First-principles data

Formula & Method & Remark & Result \\
\hline
R-3m RbSmO2 (10-14) with an I4/mmm Ba2ZrS4 (110) overlayer & r2SCAN+rVV10 with HSE06 band edges & 4f levels left out & valence offset (film less substrate) 1.03 eV; conduction offset (film less substrate) -2.49 eV \\
AlGaN2 (000-1) contacted by V2Ga5 & r2SCAN with HSE06 band edges & this method failed its lab check & electron barrier 1.06 eV; hole barrier 3.12 eV \\
Pm-3m Ti3AlC(100) on F-43m ZnSe(110) & r2SCAN+rVV10 & - & shortest distance across 2.22 Å; interface dipole 0.43 eV \\
Mn on amorphous ZrO2 & r²SCAN & a learned potential made the glass & work function of the parted electrode 4.258 eV; unrelaxed work of separation 2.996 J/m² \\